Computed values

HSE06 run on MgO in Fm-3m, Li on Mg's site next to Ti on Mg's site, in its lowest form at each charge (remark: not checked against measurements) finished: change in formation energy at a hydrostatic volume change of -1.5% (charge +1, Fermi level at the valence band top) = -4 meV, change in formation energy at a hydrostatic volume change of +1.5% (charge +1, Fermi level at the valence band top) = 2 meV, change in formation energy at -2% biaxial strain in the (001) plane in the most favourable orientation (charge +1, Fermi level at the valence band top) = -1 meV, change in formation energy at +2% biaxial strain in the (001) plane in the most favourable orientation (charge +1, Fermi level at the valence band top) = 1 meV, change in formation energy at -1% strain under uniaxial stress along [110] in the most favourable orientation (charge +1, Fermi level at the valence band top) = 20 meV, change in formation energy at +1% strain under uniaxial stress along [110] in the most favourable orientation (charge +1, Fermi level at the valence band top) = 43 meV
r2SCAN+rVV10 run on (111) surface of germanium with every outermost atom terminated by a single hydrogen atom, etch step (*Ge)GeH2Cl → *GeCl + GeH2(g) (GeH2 leaving), simulation cell of 1.25 nm² (remark: its k-points omit Γ, so the gap may be too wide) finished: highest occupied level of the slab (before the step, relative to vacuum) = -4.93 eV, lowest unoccupied level of the slab (before the step, relative to vacuum) = -3.44 eV, highest occupied level of the slab (after the step, with any gaseous product gone, relative to vacuum) = -4.99 eV, lowest unoccupied level of the slab (after the step, with any gaseous product gone, relative to vacuum) = -3.50 eV
HSE06 run on monoclinic hafnium oxide, Nb atom occupying a Hf lattice site complexed with a Sr atom occupying a Hf lattice site, ground-state configuration in each charge state (remark: not checked against measurements) finished: lowest principal value of the elastic dipole (positive if it expands the crystal) (charge -1, Fermi level at the valence band top) = 7.4 eV, middle principal value of the elastic dipole (positive if it expands the crystal) (charge -1, Fermi level at the valence band top) = 13.1 eV, highest principal value of the elastic dipole (positive if it expands the crystal) (charge -1, Fermi level at the valence band top) = 18.6 eV
ωB97X-D3(BJ) run on protolytic elimination of C2H6 from GaH2(C2H5) + H2 to form GaH3 in the gas phase finished: activation entropy at 298 K and 1 bar (from separated reactants, singlet path) = -119.4 J/(mol K), zero-point contribution to the activation enthalpy (from separated reactants, singlet path) = 13.5 kJ/mol
transition-state theory on HSE06-D3(BJ)//r2SCAN+rVV10 run on silanol-terminated SiO2(101) in the α-cristobalite structure, α_OH = 4.9 OH/nm² (single silanols only), reaction O-Cu(dmap)* + H2O → O-Cu(OH)* + Hdmap (co-reactant's ligand exchange; following O-H* + Cu(dmap)2 → O-Cu(dmap)* + Hdmap; the grafted Cu is bonded to one O and one OH of the surface; dmap = 1-dimethylamino-2-propoxo), A = 1.63 nm² per surface cell (remark: r2SCAN+rVV10 missed its lab check on barriers; the products lie above the transition state; the reference surface relaxed to a lower form) finished: log10 of the rate constant of crossing the barrier in s⁻¹ (from the adsorbed state, 300 °C) = 4.9, log10 of the rate constant of crossing the barrier in s⁻¹ (from the adsorbed state, 400 °C) = 6.1
r²SCAN run on HZO in #7, N atom occupying an O lattice site complexed with a Si atom occupying a Hf lattice site, polar orthorhombic phase, Hf and Zr in alternate (001) planes, charge -1, at a 4-fold site of O, C1 symmetry, local vibrational mode: the highest of 3, mainly a stretch of Si-N (remark: its lab check passed, but had no case like this) finished: isotope shift of the harmonic wavenumber (³⁰Si in place of ²⁸Si at the defect's Si) = -10.5 cm-1, isotope shift of the harmonic wavenumber (¹⁵N in place of ¹⁴N at the defect's N) = -18.9 cm-1, isotope shift of the harmonic wavenumber (¹⁸O in place of ¹⁶O at an O 1.64 Å from the defect's Si) = -2.4 cm-1
ωB97M-V//ωB97X-D3(BJ) run on gaseous Co(C2Me2)(CO)2(NO), name: (2-butyne)dicarbonyl(nitrosyl)cobalt (remark: spin-contaminated) finished: Co 3d share of the orbital emptied by vertical ionization = 60 %, C 2p share of the orbital emptied by vertical ionization = 12 %, N 2p share of the orbital emptied by vertical ionization = 11 %, O 2p share of the orbital emptied by vertical ionization = 11 %, root-mean-square radius of the orbital emptied by vertical ionization = 1.6 Å
r2SCAN on r2SCAN+rVV10 geometries run on amorphous InGaZnO4 with 6.9 OH per nm², reacted Hf(NEtMe)4 (turned into C12H33HfN4 (with H from the slab, on Ga and O)), coverage 0.43 per nm² (remark: one small patch, and a learned potential made the glass; the surface is metastable, as it has a lower form; other products may be lower) finished: shift of the vacuum level by the adsorbate (relative to the adsorbate-free surface) = -0.25 eV
r²SCAN run on amorphous indium gallium oxide with an atomic In:Ga ratio of 2:1, O atom (bonded to 4 In at 2.15 to 2.34 Å), pristine structure from quench run 7 (remark: such values missed their lab check; a learned potential made the glass) finished: quadrupole coupling C_Q of ¹⁷O = 1.58 MHz, field-gradient asymmetry η = 0.16
RPBE//r2SCAN+rVV10 run on hydroxylated rutile SnO2 (110) surface with terminal and bridging OH densities of 4.7 and 4.7 nm⁻² respectively, reaction O-H* + Hf(NMe2)4 → O-Hf(NMe2)3* + HNMe2 (first ligand exchange), A = 1.29 nm² per surface cell (remark: not checked against measurements; a structure isn't fully relaxed; charge probably enters the slab's conduction band, so it's sensitive to the k-mesh and method; sensitive to the slab's thickness) finished: reaction energy (from the separated reactants to the separated products, at the best site found) = -0.38 eV
CCSD(T)//ωB97X-D3(BJ) run on gaseous Ti(O)H2, name: dihydridooxotitanium finished: adiabatic electron affinity = 1.64 eV
r2SCAN+rVV10 run on MFM capacitor at V = 0 (film: Pca21 ZrO2 (111), both electrodes: Ru (0001)), 6 cation planes thick, hcp Ru strained to fit the film, abrupt single-domain model, polarization counted from cubic fluorite, polarized from bottom to top, with one O vacancy just under cation plane 6 from the bottom (by its place in the cubic fluorite), on a site that is threefold in the bulk, one per 46 Å², neutral cell, planes counted from the interface that the polarization points away from (remark: not checked against measurements) finished: mean cation Bader charge in cation plane 1 = 2.57 e, mean cation Bader charge in cation plane 2 = 2.68 e, mean cation Bader charge in cation plane 3 = 2.68 e, mean cation Bader charge in cation plane 4 = 2.68 e, mean cation Bader charge in cation plane 5 = 2.67 e, mean cation Bader charge in cation plane 6 = 2.40 e
DD-PBE0 on HSE06 geometries run on m-zirconia, Y atom occupying a Zr lattice site, charge +1, spin 1, about C1 symmetry, nucleus: Y with 7 O at 2.17 to 2.37 Å, part of the defect, 2.37 Å from the atom with the most spin (remark: a lower, rearranged state exists) finished: net spin on the atom (in its Voronoi cell) = -0.006 electrons
harmonic transition-state theory on RPBE//rev-vdW-DF2 run on the reaction NbF5* → NbF4* + F* on Si-terminated NbSi2(10-12) precovered with 13.7 F per nm², 1.53 nm² cell (remark: the surface itself rearranges; the layer rearranges into a higher form than its reference, and a lower one may exist; may include a further rebuilding of the surface; no saddle, and the path may rise further; may be too fast, as any rise to the separated fragments isn't counted) finished: log10 of the reaction probability per collision from the gas (300 °C, if the layer doesn't block it) = -47.1
RPBE//rev-vdW-DF2 run on Ru(tmm)(CO)3 adsorbed on Ru(10-15) precovered with 8.9 O per nm², 1.69 nm² cell, tmm: trimethylenemethane (remark: the same calculation in rev-vdW-DF2 missed its lab check on clean surfaces; the layer rearranges into a higher form than its reference, and a lower one may exist; an adsorbed state may be short-lived; the layer has a lower arrangement that the search missed; the search may have missed a lower arrangement of the layer) finished: adsorption energy (negative if bound) = -0.08 eV
r2SCAN on HSE06 geometries run on 4H-silicon carbide, B atom occupying a C lattice site complexed with antisite Si on the C sublattice, 4H polytype, charge 0, spin 1/2, on the quasi-cubic site of C and the quasi-cubic site of C, about C1 symmetry, nucleus: C with 4 Si at 1.88 to 1.90 Å, 6.15 Å from the atom with the most spin (remark: in a test radical the isotropic part was over 25% off the all-electron value) finished: isotropic ¹³C hyperfine coupling a = 17.0 MHz, axial ¹³C hyperfine coupling b (A∥ = a + 2b) = 4.39 MHz
RPBE//r2SCAN+rVV10 run on YF3(010) with an extra YF3 formula unit, reaction Y* + 3 F* + 3 CH4(g) → Y(CH3)3(g) + 3 HF(g) at the added Y atom (originally bonded to 6 F), surface area of 1.66 nm² per cell (remark: r2SCAN+rVV10 missed its lab check on which materials etch) finished: overall reaction energy per atom removed = 9.98 eV
rev-vdW-DF2 run on NH3 on the (111) surface of rhodium precovered with 3.0 PF3 species per nm², in-plane cell area 1.01 nm² (remark: this method missed its lab check on clean surfaces) finished: adsorption energy (negative if bound) = -1.27 eV, change in adsorption energy from the clean surface (positive if weaker) = -0.14 eV
LDA run on yttrium-doped TiO2 anatase with interstitial lithium (1 Y in place of Ti and 1 Li_int in 16 formula units), lowest-energy configuration found, zero stress (remark: the same calculation in r2SCAN+rVV10 missed its lab check; the rutile cell can't hold a distortion that may lower it; these methods wrongly put other TiO2 phases below rutile) finished: energy relative to the rutile phase = -42.9 meV per formula unit
ωB97M-V//ωB97X-D3(BJ) run on gas-phase ion-pair formation e⁻ + Zr(NCO)(NMe2)3 → Zr(NMe2)3⁺ + NCO⁻ + e⁻ (remark: not checked against measurements) finished: thermochemical threshold energy at 0 K = 7.14 eV
r²SCAN run on O vacancy holding one H in amorphous Sn-Zn oxide (Sn:Zn = 1:1), two H–Zn bonds (1.73 Å, 1.76 Å), first O neighbour of H at 2.58 Å, defect in the -1 charge state (remark: a learned potential made the glass; this method's wavenumbers just missed their lab check) finished: highest harmonic wavenumber of H = 1355 cm-1, Bader charge of H = -0.49 e
RPBE run on boron nitride in #186, wurtzite phase, under uniaxial tensile stress in the [2-1-10] direction finished: true tensile stress (at 15% tensile strain) = 78.4 GPa
r²SCAN run on AlTi2N in #194, F in an interstitial position, most favorable position, F surrounded by 3 Al and 2 Ti atoms finished: vibrational energy ħω of F in the fixed host (lowest of three modes) = 28 meV, vibrational energy ħω of F in the fixed host (middle of three modes) = 28 meV, vibrational energy ħω of F in the fixed host (highest of three modes) = 37 meV
ωB97M-V/C-PCM//B3LYP-D4 run on HCl + In(OH)2(OInCl2(H2O))(H2O) = InCl3(H2O) + In(OH)3(H2O) (aqueous, left to right), 1 M in pure H2O, no dissociation, no explicit solvent waters (remark: checked against only a few measurements) finished: Gibbs energy of reaction at 25 °C = -34.4 kJ/mol
LAK on r2SCAN geometries run on BAs (F-43m) with Se on 1.56% of the As sites (5.7×10²⁰ cm⁻³), periodic array of neutral dopants, at the undoped r2SCAN lattice, no spin-orbit coupling (remark: the same calculation in HSE06 missed its lab check) finished: calculated change in the band gap on doping (between the host-like band edges) = -0.030 eV
r2SCAN on HSE06 geometries run on α-alumina in #167, Hf atom occupying an Al lattice site complexed with a Zr atom occupying an Al lattice site, charge +1, spin 1/2, about C3 symmetry, nucleus: O with 3 Al at 1.84 to 1.99 Å and 1 Zr at 2.02 Å, 2.02 Å from the atom with the most spin, mean of 3 alike (remark: in a test radical the isotropic part was over 25% off the all-electron value) finished: isotropic ¹⁷O hyperfine coupling a = -3.64 MHz, axial ¹⁷O hyperfine coupling b (A∥ = a + 2b) = -2.32 MHz
PBEsol + Landauer transport run on W at the Σ3 (112)[1-10] symmetric tilt grain boundary in fcc Ir, substituting for Ir, 5.52 solute atoms per nm² (remark: the same calculation in r2SCAN missed its lab check on pure metals' clean boundaries; the solute hardly binds there; the solute's site lies off the boundary plane; may not be converged) finished: specific resistance added to the clean boundary's = 0.214 fΩ m², specific resistance = 0.776 fΩ m², mean electron reflection probability = 61.0 %, Landauer conductance per area = 0.7853 ×10¹⁵ S/m²
RPBE on rescaled r2SCAN geometries run on molybdenum in #229, free-standing (110) slab, 2.9 nm thick,, slab of 13 atomic layers, ordered F adlayer (7.1 atoms/nm²) on the top surface finished: density of states at the Fermi level (per atom of the conductor) = 0.666 states/(eV atom)
PBEsol on r2SCAN geometries run on iridium oxide in #136, Ge atom occupying an Ir lattice site (remark: not checked against measurements) finished: solution energy (against bulk Ge and bulk Ir) = -2.22 eV
optB86b-vdW on r2SCAN geometries run on titanium monosilicide in #62, Ga atom occupying a Ti lattice site (remark: not checked against measurements) finished: solution energy (against bulk Ga and bulk Ti) = 3.59 eV
HSE06 run on inverse spinel zinc orthostannate in #91, As atom occupying an O lattice site, Wyckoff site 8d, coordinated by 3 Zn and 1 Sn at an average distance of 2.04 Å (remark: the host's gap may be too narrow; not checked against measurements) finished: transition level above valence band (+5/+3) = 1.74 eV, transition level below conduction band (+5/+3) = 1.57 eV
r2SCAN+rVV10 run on non-crystalline CaMgSi2O6, one triplet O2 molecule, at one cell's bottleneck, in a ring of 1 Ca, 5 Si and 6 O atoms, centred 1.24 Å from the nearest atom of the undisturbed glass, closest contact O to Ca 2.34 Å (remark: not checked against measurements; a learned potential made the glass; bonds of the glass change; the search can miss sites where the gas takes an electron or reacts; a lower path may be missing) finished: barrier to permeation (highest point of the easiest path through the glass, relative to the free gas) = 2.30 eV, barrier to diffusion (highest point of the easiest path through the glass, relative to the lowest site) = 2.01 eV, zero-point correction to the barrier to permeation = 0.07 eV